Computed values

1. Nb₅Ge [P2/m]: DFT (PBEsol) density of states N(E) averaged over approximately E_F ± 0.4 eV 0.848 states/eV per atom
2. Mn2FeNi [Pmm2], at 2 GPa: hybrid DFT (HSE06) theoretical band-gap energy 0.00 eV